When boron diffusing in charge state +1 via the 139° Si³⁺–O–Si³⁺ linkage at site 21 of Si(110)/SiO2 interface model E is calculated with r²SCAN (VASP, on a learned potential's structure, mesh: 2), the E_mig is 1.52 eV.
When Si hopping along Si²⁺-O-Si⁴⁺ at a Si(110)/SiO2 interface, model A (across 27: Si-O-Si 149°) is calculated with PET-MAD (a learned potential), the E_mig is 1.47 eV.
When Na hopping along O-Si⁴⁺-O at a Si(001)/SiO2 interface, model B (around 15: Si-O-Si 143° and 135°) at -1.5% strain with charge +1 is calculated with HSE06 (CP2K, on relaxed structures, auxiliary basis: admm-tz2p), the E_mig is 0.0300 eV.